DFT results

Compound	Space group	System	Functional	Remark	Result
3C-silicon carbide	No. 216	Ni_Si defect, 3C polytype, charge -1, spin 3/2, about Td symmetry, nucleus: Si with 4 C at 1.88 to 1.89 Å, 6.16 Å from the atom with the most spin, mean of 12 alike	r2SCAN on HSE06 geometries	-	spin-up minus spin-down electron count in the atom's Voronoi cell 0.002 electrons
oxygen vacancy near the a-Y2O3/a-SiO2 interface	-	a-Y2O3 side, 4.3 Å from interface 1, site with 3 Y nearest neighbors	HSE06	one site in one model; a lower structure may be missing; this method missed its lab check	vertical charge transition level above the VBM of amorphous Y2O3 (charge +2 → +1) 4.83 eV; Franck-Condon relaxation energy in charge state +1 after the vertical transition from +2 1.10 eV; vertical charge transition level above the VBM of amorphous Y2O3 (charge +1 → +2) 2.52 eV; Franck-Condon relaxation energy in charge state +2 after the vertical transition from +1 1.21 eV; mass-weighted structural difference between the equilibrium geometries in charge states +2 and +1 4.0 amu^½ Å
zinc-blende gallium(III) phosphide	-	Ir_Ga defect, N↑ − N↓ equivalent to 3 μB at q = -1 and 2 μB at q = -2	HISS	the spin is unsure; such values missed their lab check	relaxation energy in charge state -1, from the equilibrium geometry of charge state -2 0.22 eV; HR factor, q = -1, starting at the q = -2 geometry 13; effective phonon energy ħΩ in charge state -1, along the -1/-2 configuration coordinate 15 meV; relaxation energy in charge state -2, from the equilibrium geometry of charge state -1 0.21 eV; HR factor, q = -2, starting at the q = -1 geometry 13; effective phonon energy ħΩ in charge state -2, along the -1/-2 configuration coordinate 15 meV
amorphous In-Ga-Zn oxide (In:Ga:Zn = 1:3:2)	-	O atom (bonded to 1 In, 1 Ga and 1 Zn; 3.20 Å from the defect) at an O vacancy holding one H (charge -1; as H on metal; the missing O was bonded to 2 Ga and 1 Zn; nearest metals Ga at 1.5 Å, Ga at 1.6 Å, Zn at 2.0 Å, Ga at 3.5 Å and Zn at 3.5 Å)	LAK on r2SCAN geometries	such values missed their lab check; a learned potential made the glass; metals trap two of the electrons, and in HSE06 such forms are almost never as stable as charge +1	¹⁷O quadrupolar coupling constant C_Q 5.07 MHz
cyclo[CCCH2CHCHCHCHCH2] adsorbed on Al/Cu-terminated θ-CuAl2(101)	-	-	rev-vdW-DF2	-	nearest surface Al distance from adsorbate C 1.98 angstrom; nearest surface Cu distance from adsorbate C 2.15 angstrom; maximum C-C bond length within the adsorbate 1.54 angstrom
P42/nmc tetragonal HfO2 containing 3.12% yttrium and 3.12% phosphorus on the metal sites	-	0 GPa, Hf30YPO64 quasirandom supercell, single configuration	r2SCAN	not checked against measurements; the tetragonal cell has distorted in this method	min(apc, bpc, cpc) 5.072 angstrom; second-longest pseudocubic lattice parameter 5.079 angstrom; long-axis lattice parameter of the pseudocubic cell 5.202 angstrom
a-InGaZnO (In:Ga:Zn = 1:1:2)	-	nearest metal to an H on metal at an O vacancy holding two H (charge +2)	HSE06 ΔSCF on r2SCAN geometries	not checked against measurements; a learned potential made the glass; some sites include a lasting rearrangement of the glass	1-standard-deviation spread of the Zn 2p XPS chemical shift over the 6 sites at which that atom is zinc 0.21 eV
the reaction CCHCHCHCCHCHC* + O* → CCHCHCCCHCHC* + OH* on Pt(111)	-	-	RPBE//rev-vdW-DF2	not checked against measurements	ΔE_rxn (species adsorbed separately) -0.35 eV